Computed values

Calculations on diffusion of interstitial La in 3C-carborundum (path: the lowest for long-range travel, charge +3) with r2SCAN (remark: not checked against measurements) yield a migration barrier at a hydrostatic volume change of -1.5% of 3.182 eV, a migration barrier at a hydrostatic volume change of +1.5% of 3.153 eV, a migration barrier at -2% biaxial strain in the (001) plane in the most favourable orientation of 2.958 eV, a migration barrier at +2% biaxial strain in the (001) plane in the most favourable orientation of 3.024 eV, a migration barrier at -1% strain under uniaxial stress along [110] in the most favourable orientation of 3.106 eV and a migration barrier at +1% strain under uniaxial stress along [110] in the most favourable orientation of 3.170 eV.
With r2SCAN, we obtain for diffusion of interstitial Fe in monoclinic hafnium dioxide (space group No. 14) (path: the lowest for long-range travel, charge +3) (remark: a change of spin could lower the barrier; a rival form or path lies close; the supercell may bias an open shell's anisotropy; a doubtful electronic state; not checked against measurements) a migration barrier at a hydrostatic volume change of -1.5% of 3.568 eV, a migration barrier at a hydrostatic volume change of +1.5% of 3.284 eV, a migration barrier at -2% biaxial strain in the (001) plane of 3.328 eV, a migration barrier at -1% strain under uniaxial stress along [100] of 3.394 eV and a migration barrier at +1% strain under uniaxial stress along [100] of 3.456 eV.
With PBEsol, we obtain for As migration by the vacancy mechanism in C54 TiSi2 (space group Fddd) (path: the lowest for long-range travel along one line, on Si's site, paired with a vacancy of Si) (remark: a rival form or path lies close; not checked against measurements) a migration barrier at a hydrostatic volume change of -1.5% of 0.956 eV, a migration barrier at a hydrostatic volume change of +1.5% of 0.851 eV, a migration barrier at -2% biaxial strain in the (001) plane of 1.038 eV, a migration barrier at +2% biaxial strain in the (001) plane of 0.782 eV, a migration barrier at -1% strain under uniaxial stress along [100] of 0.922 eV and a migration barrier at +1% strain under uniaxial stress along [100] of 0.880 eV.
Calculations on Si migration by the vacancy mechanism in rutile SnO2 (space group P42/mnm) (path: the lowest for long-range travel along one line, on Sn's site, paired with a vacancy of Sn, charge -4) with r2SCAN (remark: a rival form or path lies close; not checked against measurements) yield a migration barrier at a hydrostatic volume change of -1.5% of 2.439 eV, a migration barrier at a hydrostatic volume change of +1.5% of 2.300 eV, a migration barrier at -2% biaxial strain in the (001) plane of 2.814 eV, a migration barrier at +2% biaxial strain in the (001) plane of 1.940 eV, a migration barrier at -1% strain under uniaxial stress along [100] in the most favourable orientation of 2.412 eV and a migration barrier at +1% strain under uniaxial stress along [100] in the most favourable orientation of 2.324 eV.
With r2SCAN, we obtain for diffusion of interstitial F in β-gallia (path: the lowest for long-range travel along one line, charge -1) (remark: not checked against measurements) a migration barrier at a hydrostatic volume change of -1.5% of 0.475 eV, a migration barrier at a hydrostatic volume change of +1.5% of 0.544 eV, a migration barrier at -2% biaxial strain in the (001) plane of 0.479 eV, a migration barrier at +2% biaxial strain in the (001) plane of 0.575 eV, a migration barrier at -1% strain under uniaxial stress along [100] of 0.445 eV and a migration barrier at +1% strain under uniaxial stress along [100] of 0.573 eV.
Calculations on V_Cu-mediated Ru_Cu diffusion in copper (space group No. 225) (path: the lowest for long-range travel) with PBEsol (remark: a rival form or path lies close; this method missed its lab check) yield a migration barrier at a hydrostatic volume change of -1.5% of 1.313 eV, a migration barrier at a hydrostatic volume change of +1.5% of 1.310 eV, a migration barrier at -2% biaxial strain in the (111) plane in the most favourable orientation of 1.242 eV, a migration barrier at +2% biaxial strain in the (111) plane in the most favourable orientation of 1.227 eV, a migration barrier at -1% strain under uniaxial stress along [100] in the most favourable orientation of 1.272 eV and a migration barrier at +1% strain under uniaxial stress along [100] in the most favourable orientation of 1.237 eV.
With PBEsol, we obtain for V_Au-mediated Cu_Au diffusion in gold (space group No. 225) (path: the lowest for long-range travel) (remark: a rival form or path lies close; this method missed its lab check) a migration barrier at a hydrostatic volume change of -1.5% of 0.667 eV, a migration barrier at a hydrostatic volume change of +1.5% of 0.572 eV, a migration barrier at -2% biaxial strain in the (111) plane in the most favourable orientation of 0.651 eV, a migration barrier at +2% biaxial strain in the (111) plane in the most favourable orientation of 0.586 eV, a migration barrier at -1% strain under uniaxial stress along [100] in the most favourable orientation of 0.604 eV and a migration barrier at +1% strain under uniaxial stress along [100] in the most favourable orientation of 0.580 eV.
With r2SCAN, we obtain for V_C-mediated Ge_C diffusion in diamond (carbon) (path: the lowest for long-range travel, charge -2) (remark: a rival form or path lies close; this method missed its lab check) a migration barrier at a hydrostatic volume change of -1.5% of 8.424 eV, a migration barrier at a hydrostatic volume change of +1.5% of 7.966 eV, a migration barrier at -2% biaxial strain in the (001) plane in the most favourable orientation of 7.969 eV, a migration barrier at +2% biaxial strain in the (001) plane in the most favourable orientation of 7.281 eV, a migration barrier at -1% strain under uniaxial stress along [110] in the most favourable orientation of 8.068 eV and a migration barrier at +1% strain under uniaxial stress along [110] in the most favourable orientation of 8.153 eV.
With PBEsol, we obtain for diffusion of interstitial He in B31 nickel monosilicide (path: the lowest for long-range travel along one line) (remark: not checked against measurements) a migration barrier at a hydrostatic volume change of -1.5% of 1.122 eV, a migration barrier at a hydrostatic volume change of +1.5% of 1.005 eV, a migration barrier at -2% biaxial strain in the (001) plane of 1.091 eV, a migration barrier at +2% biaxial strain in the (001) plane of 0.988 eV, a migration barrier at -1% strain under uniaxial stress along [100] of 1.086 eV and a migration barrier at +1% strain under uniaxial stress along [100] of 1.039 eV.
Calculations on diffusion of interstitial Sb in hexagonal lanthanum(III) oxide (path: the lowest for long-range travel within one plane, charge -1) with r2SCAN (remark: not checked against measurements) yield a migration barrier at a hydrostatic volume change of -1.5% of 0.192 eV, a migration barrier at -2% biaxial strain in the (001) plane of 0.053 eV, a migration barrier at +2% biaxial strain in the (001) plane of 0.133 eV, a migration barrier at -1% strain under uniaxial stress along [100] in the most favourable orientation of 0.281 eV and a migration barrier at +1% strain under uniaxial stress along [100] in the most favourable orientation of 0.188 eV.
With r2SCAN, we obtain for V_Al-mediated Y_Al diffusion in α-aluminium oxide (path: the lowest for long-range travel, charge -3) (remark: a rival form or path lies close; not checked against measurements) a migration barrier at a hydrostatic volume change of -1.5% of 2.593 eV, a migration barrier at a hydrostatic volume change of +1.5% of 2.339 eV, a migration barrier at -2% biaxial strain in the (001) plane of 2.589 eV, a migration barrier at -1% strain under uniaxial stress along [100] in the most favourable orientation of 2.344 eV and a migration barrier at +1% strain under uniaxial stress along [100] in the most favourable orientation of 2.185 eV.
With PBEsol, we obtain for diffusion of interstitial O in rock-salt tantalum monocarbide (path: the lowest for long-range travel) (remark: not checked against measurements) a migration barrier at a hydrostatic volume change of -1.5% of 0.849 eV, a migration barrier at a hydrostatic volume change of +1.5% of 0.894 eV, a migration barrier at -2% biaxial strain in the (001) plane of 0.902 eV, a migration barrier at +2% biaxial strain in the (001) plane of 0.987 eV, a migration barrier at -1% strain under uniaxial stress along [100] of 0.884 eV and a migration barrier at +1% strain under uniaxial stress along [100] of 0.901 eV.
With PBEsol, we obtain for V_Rh-mediated Si_Rh diffusion in fcc metallic rhodium (path: the lowest for long-range travel) (remark: a rival form or path lies close; this method missed its lab check) a migration barrier at a hydrostatic volume change of -1.5% of 1.377 eV, a migration barrier at a hydrostatic volume change of +1.5% of 1.246 eV, a migration barrier at -2% biaxial strain in the (111) plane in the most favourable orientation of 1.285 eV, a migration barrier at +2% biaxial strain in the (111) plane in the most favourable orientation of 1.124 eV, a migration barrier at -1% strain under uniaxial stress along [100] in the most favourable orientation of 1.307 eV and a migration barrier at +1% strain under uniaxial stress along [100] in the most favourable orientation of 1.230 eV.
Calculations on C migration by the interstitial mechanism in Nb (space group Im-3m) (path: the lowest for long-range travel) with PBEsol (remark: this method makes the host too soft in shear; an unconfirmed saddle; this method missed its lab check) yield a migration barrier at a hydrostatic volume change of -1.5% of 1.454 eV, a migration barrier at a hydrostatic volume change of +1.5% of 1.425 eV, a migration barrier at -2% biaxial strain in the (110) plane in the most favourable orientation of 1.368 eV, a migration barrier at +2% biaxial strain in the (110) plane in the most favourable orientation of 1.476 eV, a migration barrier at -1% strain under uniaxial stress along [100] in the most favourable orientation of 1.397 eV and a migration barrier at +1% strain under uniaxial stress along [100] in the most favourable orientation of 1.470 eV.
With r2SCAN, we obtain for V_N-mediated C_N diffusion in wurtzite aluminium nitride (space group No. 186) (path: the lowest for long-range travel within one plane, charge +2) (remark: a rival form or path lies close; not checked against measurements) a migration barrier at a hydrostatic volume change of -1.5% of 3.422 eV, a migration barrier at a hydrostatic volume change of +1.5% of 3.353 eV, a migration barrier at -2% biaxial strain in the (001) plane of 3.423 eV, a migration barrier at +2% biaxial strain in the (001) plane of 3.270 eV, a migration barrier at -1% strain under uniaxial stress along [100] in the most favourable orientation of 3.383 eV and a migration barrier at +1% strain under uniaxial stress along [100] in the most favourable orientation of 3.356 eV.
With r2SCAN, we obtain for diffusion of interstitial Cu in rhombohedral lanthanum aluminum oxide (path: the lowest for long-range travel, charge +1) (remark: rough, as the host's stress is far from linear; a rival form or path lies close; an unconfirmed saddle; not checked against measurements) a migration barrier at a hydrostatic volume change of -1.5% of 1.214 eV, a migration barrier at a hydrostatic volume change of +1.5% of 1.074 eV and a migration barrier at +2% biaxial strain in the (001) plane of 0.953 eV.
With r2SCAN, we obtain for diffusion of interstitial Cu in cubic calcium difluoride (path: the lowest for long-range travel, charge +1) (remark: not checked against measurements) a migration barrier at a hydrostatic volume change of -1.5% of 1.555 eV, a migration barrier at a hydrostatic volume change of +1.5% of 1.320 eV, a migration barrier at -2% biaxial strain in the (001) plane in the most favourable orientation of 1.607 eV, a migration barrier at +2% biaxial strain in the (001) plane in the most favourable orientation of 1.178 eV, a migration barrier at -1% strain under uniaxial stress along [110] in the most favourable orientation of 1.377 eV and a migration barrier at +1% strain under uniaxial stress along [110] in the most favourable orientation of 1.329 eV.
With r2SCAN, we obtain for diffusion of interstitial Zn in c-elemental silicon (path: the lowest for long-range travel, charge +2) (remark: this method missed its lab check) a migration barrier at a hydrostatic volume change of -1.5% of 0.388 eV, a migration barrier at a hydrostatic volume change of +1.5% of 0.319 eV, a migration barrier at -2% biaxial strain in the (001) plane in the most favourable orientation of 0.415 eV, a migration barrier at +2% biaxial strain in the (001) plane in the most favourable orientation of 0.301 eV, a migration barrier at -1% strain under uniaxial stress along [110] in the most favourable orientation of 0.360 eV and a migration barrier at +1% strain under uniaxial stress along [110] in the most favourable orientation of 0.334 eV.
With r2SCAN, we obtain for diffusion of interstitial Au in indium gallium zinc oxide (space group No. 10) (with its cations ordered, path: the lowest for long-range travel along one line, charge +1) (remark: depends on the cell's size; a rival form or path lies close; not checked against measurements) a migration barrier at a hydrostatic volume change of -1.5% of 0.942 eV, a migration barrier at a hydrostatic volume change of +1.5% of 1.069 eV, a migration barrier at -2% biaxial strain in the (001) plane of 0.737 eV, a migration barrier at +2% biaxial strain in the (001) plane of 1.292 eV, a migration barrier at -1% strain under uniaxial stress along [100] of 0.897 eV and a migration barrier at +1% strain under uniaxial stress along [100] of 1.103 eV.
Calculations on diffusion of interstitial Ni in CuAu-I ordered InGaAs2 (an ordered alloy, path: the lowest for long-range travel, charge 0) with r2SCAN (remark: a rival form or path lies close; not checked against measurements) yield a migration barrier at a hydrostatic volume change of -1.5% of 0.529 eV, a migration barrier at a hydrostatic volume change of +1.5% of 0.539 eV, a migration barrier at -2% biaxial strain in the (001) plane of 0.497 eV, a migration barrier at +2% biaxial strain in the (001) plane of 0.507 eV, a migration barrier at -1% strain under uniaxial stress along [100] of the tetragonal cell in the most favourable orientation of 0.548 eV and a migration barrier at +1% strain under uniaxial stress along [100] of the tetragonal cell in the most favourable orientation of 0.553 eV.
Calculations on diffusion of interstitial Sn in β-trisilicon tetranitride (path: the lowest for long-range travel along one line, charge 0) with r2SCAN (remark: not checked against measurements) yield a migration barrier at a hydrostatic volume change of -1.5% of 0.065 eV, a migration barrier at a hydrostatic volume change of +1.5% of 0.082 eV, a migration barrier at -2% biaxial strain in the (001) plane of 0.092 eV, a migration barrier at +2% biaxial strain in the (001) plane of 0.057 eV, a migration barrier at -1% strain under uniaxial stress along [100] of 0.096 eV and a migration barrier at +1% strain under uniaxial stress along [100] of 0.084 eV.
With r2SCAN, we obtain for Li migration by the interstitial mechanism in alpha-quartz GeO2 (space group P3121) (path: the lowest for long-range travel along one line, charge +1) (remark: not checked against measurements) a migration barrier at a hydrostatic volume change of -1.5% of 0.203 eV, a migration barrier at a hydrostatic volume change of +1.5% of 0.196 eV, a migration barrier at -2% biaxial strain in the (001) plane of 0.218 eV, a migration barrier at +2% biaxial strain in the (001) plane of 0.182 eV, a migration barrier at -1% strain under uniaxial stress along [100] in the most favourable orientation of 0.183 eV and a migration barrier at +1% strain under uniaxial stress along [100] in the most favourable orientation of 0.188 eV.
With r2SCAN, we obtain for diffusion of interstitial Al in zinc-blende gallium(III) phosphide (path: the lowest for long-range travel, charge +1) (remark: a rival form or path lies close; not checked against measurements) a migration barrier at a hydrostatic volume change of -1.5% of 1.340 eV, a migration barrier at a hydrostatic volume change of +1.5% of 1.295 eV, a migration barrier at -2% biaxial strain in the (001) plane in the most favourable orientation of 1.322 eV, a migration barrier at +2% biaxial strain in the (001) plane in the most favourable orientation of 1.253 eV, a migration barrier at -1% strain under uniaxial stress along [110] in the most favourable orientation of 1.294 eV and a migration barrier at +1% strain under uniaxial stress along [110] in the most favourable orientation of 1.272 eV.
With r2SCAN, we obtain for V_N-mediated As_N diffusion in hexagonal gallium(III) nitride (path: the lowest for long-range travel, charge +1) (remark: a rival form or path lies close; not checked against measurements) a migration barrier at a hydrostatic volume change of -1.5% of 4.479 eV, a migration barrier at a hydrostatic volume change of +1.5% of 4.323 eV, a migration barrier at -2% biaxial strain in the (001) plane of 4.518 eV, a migration barrier at +2% biaxial strain in the (001) plane of 4.181 eV, a migration barrier at -1% strain under uniaxial stress along [100] in the most favourable orientation of 4.367 eV and a migration barrier at +1% strain under uniaxial stress along [100] in the most favourable orientation of 4.347 eV.